Formula, Space group, Case, Method, Remark, Result
BaAgTeF, "P4/nmm, No. 129", small hole polaron, r2SCAN+rVV10, no self-trapped carrier was found, trapping energy 0.00 eV
BaV2TeO8, "P21/c, No. 14", self-trapped electron polaron, r²SCAN, -, trapping energy 1.21 eV; level below conduction band 2.27 eV; distortion energy 1.06 eV; hopping barrier 0.38 eV
alpha-quartz-type GaAsO4, P3121, self-trapped hole, r²SCAN, -, trapping energy 0.88 eV; level above valence band 2.21 eV; distortion energy 1.33 eV; hopping barrier 0.43 eV
Bi6SeO12, R-3, self-trapped electron, r²SCAN, the carrier may be free, trapping energy 0.69 eV; level below conduction band 1.65 eV; distortion energy 0.96 eV
barium tellurite, "P21/m, No. 11", self-trapped electron polaron, r²SCAN, the carrier may be free, trapping energy 0.51 eV; level below conduction band 1.33 eV; distortion energy 0.82 eV
BaAl2Ge2O8, C2/c, self-trapped electron, r²SCAN, -, trapping energy 0.46 eV; level below conduction band 2.80 eV; distortion energy 2.34 eV
ordered InAs0.75P0.25, "Pmm2, No. 25", self-trapped electron polaron, r2SCAN+rVV10, no self-trapped carrier was found, trapping energy 0.00 eV
palladium nitrate, "P21/c, No. 14", small hole polaron, r2SCAN+rVV10, -, trapping energy 0.16 eV; level above valence band 0.74 eV; distortion energy 0.58 eV; hopping barrier 0.07 eV
ordered ZnSiAs1.5P0.5, "C2, No. 5", self-trapped electron polaron, r²SCAN, no self-trapped carrier was found, trapping energy 0.00 eV
barium hexafluoroantimonate, "P-1, No. 2", self-trapped electron polaron, r2SCAN+rVV10, -, trapping energy 1.30 eV; level below conduction band 3.39 eV; distortion energy 2.09 eV; hopping barrier 0.72 eV
ordered LiBaSb0.5As0.5, "P-6m2, No. 187", small hole polaron, r2SCAN+rVV10, no self-trapped carrier was found, trapping energy 0.00 eV
Ag2MgGeO4, I-4, self-trapped electron, r²SCAN, no self-trapped carrier was found, trapping energy 0.00 eV
ordered Cd0.2Zn0.8O, "I-4m2, No. 119", small hole polaron, r²SCAN, no self-trapped carrier was found, trapping energy 0.00 eV
BiGa2S4, P4/nnc, self-trapped hole, r²SCAN, -, trapping energy 0.29 eV; level above valence band 0.89 eV; distortion energy 0.60 eV
C15H13ClN2O2S, "P-1, No. 2", self-trapped electron polaron, r2SCAN+rVV10, the carrier may be free, trapping energy 0.11 eV; level below conduction band 0.37 eV; distortion energy 0.26 eV
tin(II) hydrogen phosphate, "P21/c, No. 14", small hole polaron, r2SCAN+rVV10, -, trapping energy 0.87 eV; level above valence band 2.42 eV; distortion energy 1.55 eV; hopping barrier 0.39 eV
vanadium pentoxide, "Cc, No. 9", self-trapped electron polaron, r²SCAN, -, trapping energy 0.19 eV; level below conduction band 0.72 eV; distortion energy 0.53 eV
In2MoO6, P42/mnm, self-trapped hole, r²SCAN, -, trapping energy 0.56 eV; level above valence band 1.57 eV; distortion energy 1.01 eV; hopping barrier 0.38 eV
wurtzstannite CZTS, -, small hole polaron, r²SCAN, no self-trapped carrier was found, trapping energy 0.00 eV
Sr2Bi2O5, "P21/m, No. 11", self-trapped electron polaron, r²SCAN, no self-trapped carrier was found, trapping energy 0.00 eV
SrCuSF, "P4/nmm, No. 129", small hole polaron, r²SCAN, no self-trapped carrier was found, trapping energy 0.00 eV
tritin octafluoride, "P21/c, No. 14", self-trapped electron polaron, r2SCAN+rVV10, -, trapping energy 1.23 eV; level below conduction band 3.00 eV; distortion energy 1.77 eV; hopping barrier 0.63 eV
Al3BC3, "P63cm, No. 185", small hole polaron, r²SCAN, no self-trapped carrier was found, trapping energy 0.00 eV
tetragonal indium sulfide, -, small hole polaron, r²SCAN, -, trapping energy 0.33 eV; level above valence band 1.02 eV; distortion energy 0.69 eV